With optB86b-vdW, we obtain for monoclinic wolframite ScNbO4 a ΔEf of -3.2 eV per atom.

With HSE06 hybrid DFT, we obtain for rhombohedral MgCd3S2Se2 (R-3m) (remark: doubtful: it includes the strain energy of another functional's geometry) a ΔEf of -0.8 eV per atom.

With DFT (PBEsol), we obtain for NaMoGa2F6 (Fm-3m) a ΔEf of -2.0 eV per atom.

With DFT (PBEsol), we obtain for monoclinic AgZnInS3 (Cm) a ΔEf of -0.6 eV per atom.

Calculations on tetragonal Sc2RhPt (P4/mmm) with MACE-MPA-0 (machine-learned potential) yield a ΔEf of -1.1 eV per atom.

With PET-MAD-S 1.6 (machine-learned potential), we obtain for orthorhombic V2Pd (Fmmm) (remark: doubtful: it relaxed to a cell whose proportions differ from the given one's by over 8%) a ΔEf of -0.1 eV per atom.

Calculations on Ti2W2Co2CuPt (Fmmm) with r2SCAN meta-GGA yield a ΔEf of -0.1 eV per atom.

Calculations on rhombohedral Ga5P3AsSb (R3m) with r2SCAN meta-GGA yield a ΔEf of -0.4 eV per atom.